Calculated properties

Calculations on tetragonal Rb2FBr [P4/mbm] (at 4 GPa) with DFT (PBE) yield a volume of 26.7 Å³ per atom. With SevenNet-0+D3(BJ) (machine-learned potential), we obtain for orthorhombic ZnSnO2 [Imma] a volume of 16.0 Å³ per atom.